Simulation summary

At the r²SCAN level, Li₂Mn₂OS₂ (Cmce, #64) shows a largest altermagnetic splitting of 0.77 eV, a mean altermagnetic splitting of 0.237 eV and a lead of the best altermagnetic order over the best other of 0.3 meV per magnetic atom. According to r2SCAN+U+rVV10, KCrCl₃ (Cc, #9) has a largest altermagnetic splitting of 0.17 eV, a mean altermagnetic splitting of 0.061 eV and a lead of the best altermagnetic order over the best other of 14.7 meV per magnetic atom. According to r2SCAN+rVV10, KTcF₅ (C2/c, #15) has a largest altermagnetic splitting of 0.03 eV, a mean altermagnetic splitting of 0.007 eV and a lead of the best altermagnetic order over the best other of -0.1 meV per magnetic atom. At the r2SCAN+rVV10 level, NiMn₂S₃ (P6₃22, #182) shows a largest altermagnetic splitting of 0.49 eV, a mean altermagnetic splitting of 0.078 eV and a lead of the best altermagnetic order over the best other of 35.0 meV per magnetic atom.